DFT results

Task: estimate the hybrid DFT (HSE06) result for P on Si's site near the interface of nitrided SiO2 on the polar faces of 4H-SiC (3.3 Å into the 4H-SiC from interface 1, the Si face, (0001), of 4H-SiC against nitrided SiO2) (remark: one site in one model; a metastable level; this method missed its lab check).
Answer: Et − Ev (0/-1), 4H-SiC 2.95 eV